Computed values

Calculations on LaSbSe₄Sr (Pnma, no. 62) with r²SCAN+rVV10 yield a bulk elastic modulus of 51 GPa.
Calculations on the (211) surface plane of Ni₂O₇Y₂ (Fd-3m, no. 227) (NM calculation) with r²SCAN+U yield a surface energy of 1.7 J m⁻².
Calculations on Cu3Hg2I7 (C2221) with HSE06 with spin-orbit coupling yield an offset of the lowest direct bandgap above the fundamental bandgap (HSE06 hybrid functional with spin–orbit interaction) of 0.00 eV and a spin–orbit lowering of the HSE06 gap Eg of 0.20 eV.
Calculations on CaO₂Sr (I-42d, no. 122) with r²SCAN+U, scaled to measurement yield a photoluminescence (PL) emission energy of divalent manganese from r2SCAN with a Hubbard U correction of 2.56 eV.
With r²SCAN+rVV10, we obtain for Ag₂AuTaTe₄ (P-42m, no. 111) a volume per atom of 31 Å^3/atom.
With r2SCAN, we obtain for Ge₃TeZr₅ (Cmcm, no. 63) a net spin moment of 0.0 Bohr magnetons per atom.
With r2SCAN, we obtain for ReCoNi12Zn2 (P4/mmm) a volume per atom of 11 Å^3/atom.
With r2SCAN, we obtain for C₄Hf₄NTa (C2/m, no. 12) a calculated density of 13.24 g/cm3, an energy relative to competing phases of 0 meV per atom, a crystal binding energy relative to isolated atoms of 8.09 eV/atom and a DOS at the Fermi level of 0.21 per eV per atom.
With r2SCAN, we obtain for the (100) surface plane of manganese(II) phosphate (P2₁/c, no. 14) a surface energy of 0.5 J m⁻².
With r2SCAN, we obtain for the (010) surface of HfTi3Si4 (Pm) a surface energy of 2.0 J m⁻².
Calculations on Bi₄La₂O₉ (C2, no. 5) with r²SCAN+rVV10 yield a bulk elastic modulus of 87 GPa.
Calculations on LiPTc (P4/nmm, no. 129) with PBEsol yield a shear modulus G of 38 GPa and a modulus of elasticity in tension of 99 GPa.
Calculations on As₃Co₂Sb₃ (R-3, no. 148) with r²SCAN+rVV10 yield a net spin moment of 0.0 Bohr magnetons per atom.
With r2SCAN, we obtain for BaCs₂O₈Rb₂SrTh₂ (P2, no. 3) a bulk elastic modulus of 64 GPa.
Calculations on Y2BeO4 (Pnma) with r2SCAN yield a ΔEf of -3.6 eV/atom.
With r2SCAN, we obtain for a neutral O vacancy in La4Pt6O19 (I23) (O-rich) an energy of formation of 2.0 eV.
Calculations on Mg₄MnTe₅ (I-4, no. 82) with r²SCAN+rVV10 (remark: the magnetic order is undecided) yield a max. atomic moment of 4.42 μ_B, a saturation magnetisation μ_0M_s of 0.18 T and a ferromagnetic stabilization energy relative to the lowest competing magnetic order of -1 meV per magnetic atom.
With r2SCAN, we obtain for the (0001) surface plane of C₃Ge₂Ti₄ (P-3m1, no. 164) (slab: large) a r²SCAN adsorption energy of F of -0.69 eV.
With r2SCAN, we obtain for OsPrSi (P4/nmm, no. 129) a bulk elastic modulus of 78 GPa.
With r2SCAN, we obtain for a dilute solid solution of copper in CNTi₂ (I4₁/amd, no. 141) a solution energy of Cu of 3.01 eV, a ΔH_sol(Cu) at saturation of 3.01 eV, a Cu solute misfit volume ΔV of 10.3 Å3 and a change in heat of solution ΔH_sol on going from the elemental reference to saturation of 0.00 eV.
With r2SCAN, we obtain for N₈Ti₇ (P-43m, no. 215) a ⟨γ⟩_Wulff of 1.23 J m⁻², a proportion of the equilibrium particle surface occupied by the dominant facet type of 100 %, a degree of flatness of the equilibrium particle shape of 1, an elongation of the crystal's equilibrium form of 1, a Wadell sphericity of the Wulff polyhedron of 0.81 and a nanoparticle formation energy (size 5 nm) of -1.692 eV/atom.
With r2SCAN, we obtain for Y2VO4(AsO4) (I-4m2) a bulk elastic modulus of 139 GPa.
With r2SCAN, we obtain for C₃O₂Ti₅ (C2/m, no. 12) a surface energy for the energetically favored orientation and termination of 0.99 J m⁻² and a work function Φ for the most stable facet and termination of 2.35 eV.
Measurements on Cs2Ge2Se5 (monoclinic) find a density of 4.26 g/cm³ (calculated from X-ray cell). With r²SCAN+rVV10, we obtain for Cs2Ge2Se5 (I-42m) a calculated density of 4.16 g/cm3, an energy relative to competing phases of 29 meV per atom and a crystal binding energy relative to isolated atoms of 3.39 eV/atom.
With HSEsol, we obtain for B₈Ba₂₃O₂₄Sb₈Zn (P3m1, no. 156) a net spin moment of 0.0 Bohr magnetons per atom.
Calculations on Ge₂Sb₄Sr₃ (P2₁/c, no. 14) with r²SCANh yield a net spin moment of 0.0 Bohr magnetons per atom.
With r²SCAN+U, we obtain for Cu₄Nb₅Pb₅ (Cmmm, no. 65) a net spin moment of 0.0 Bohr magnetons per atom.
With r2SCAN, we obtain for ThAgPO (P4/nmm) an electronic dielectric permittivity εel (r2SCAN meta-GGA) of 12.83.
With r²SCAN+rVV10, we obtain for Ga₂HgP₄Sn (I-4, no. 82) a bulk elastic modulus of 80 GPa.
Calculations on F₈Ga₃Rb (P2/m, no. 10) with HSE06 yield a calculated Eg^dir of 6.48 eV and a calculated energy gap including spin-orbit interaction of 6.39 eV.
With r2SCAN, we obtain for the (01-12) surface plane of CdCu₂Ge₃S₈ (R-3m, no. 166) a surface energy of 0.4 J m⁻².
Calculations on H in an interstitial position in tin selenide (Cmcm, no. 63) with r²SCAN+rVV10, against HSE06's band edges yield an ionization energy of the deepest defect level, measured from the nearer band edge of 0.10 eV, a donor transition level below the conduction band minimum of 0.10 eV and a formation energy of H_i⁺ at the VBM of 1.42 eV.